DFT results

DFT (r2SCAN) gives vacancy-assisted diffusion of substitutional Sn on Al sites in aluminum oxide (Al2O3) (θ-phase, q=-2) (remark: The r2SCAN search in the smaller supercell gave a path whose top lies 0.3 eV above this path's highest saddle in that same cell; this method missed its lab check) a migration barrier along [0 1 0] of 2.73 eV.

r²SCAN+rVV10 predicts that a random mixed crystal of Ge(Se1−xSx)2 (x = 0.75) (No. 43) has a ΔEf of -0.36 eV/atom.